Computed values

We ran r²SCAN ΔSCF on r²SCAN+rVV10 geometries on a surface Zn atom (bonded to 3 O, and to I of the adsorbate; 0.1 Å below the adsorbate-free surface's top heavy atom; one of 2 alike) beside reacted SiH2I2 (split into H2ISi (on O and Zn) and I (on Zn)) on bare wurtzite ZnO(10-10) (coverage 0.75 per nm²) (remark: its lab check passed, but had no case like this; other products may be lower) and found that its core-level Zn 2p3/2 binding-energy shift (relative to the substrate's own line) is 0.75 eV, its initial-state part of the Zn 2p3/2 shift (relative to the substrate's own line) is 0.84 eV and its final-state (screening) part of the Zn 2p3/2 shift (relative to the substrate's own line) is -0.09 eV.